- Ca2ZnP2 (space group Cmc2_1), element: Zn: r2SCAN, initial state alone average Zn 2p3/2 binding energy in the initial-state approximation 1020.99 eV, site-to-site spread (max − min) of Zn 2p3/2 binding energies in the initial-state approximation 0.00 eV